Formula, Symmetry, Case, Theory, Remark, Sc 2p core-level shift with respect to the site-averaged pristine bulk value [eV]
cubic Sc2O3, Ia-3, atom: Sc with 6 O at 2.12 Å, r2SCAN ΔSCF, such values missed their lab check, 0.07